Simulation summary

transition-state theory on optB88-vdW//r2SCAN+rVV10 (no better than guessing on published processes) run on adsorbate-free Ru(0001) against model SiOCH (methylated a-SiO2, 2.8 Si-bound CH3 and 1.4 OH per square nanometre), initial uptake of tricarbonyl(trimethylenemethane)ruthenium after the inhibitor 1,2,4-triazole (100 Pa; a full layer wherever it stays), precursor at 10 Pa (remark: r2SCAN+rVV10 missed its lab check on sticking probabilities; first steps on ideal surfaces, not a film's selectivity; one patch of a glass that a learned potential made; the slab may have a lower form; this approach missed its lab check on selectivity; uptake on Ru(0001) may be too high; uptake on SiOCH may be too low) finished: decadic logarithm of the uptake rate ratio r(Ru(0001))/r(SiOCH) at 150 °C = 0.0